| compound | symmetry | functional | density of states within about 0.2 eV of the Fermi level [states/eV per atom] |
|---|---|---|---|
| Ge3C | R-3m, rhombohedral | r²SCAN | 0.066 |
| ordered Nb2BSn0.5Ge0.5 | P-6m2, hexagonal | HISS | 0.429 |